Calculated properties

DFT (PBEsol) gives Ar randomly substituted for Al in CuAl2 (copper dialuminide) (I4/mcm) (c = 2.9/100 per lattice site, or 4% relative to Al sites only) (remark: many defects may have changed form on relaxing) a shortest distance from Ar to the nearest Ar of 2.88 Å, a shortest distance from Ar to the nearest Cu of 2.68 Å, a shortest distance from Ar to the nearest Al of 2.63 Å, a shortest distance from Cu to the nearest Cu of 2.38 Å, a shortest distance from Cu to the nearest Al of 2.40 Å and a shortest distance from Al to the nearest Al of 2.60 Å.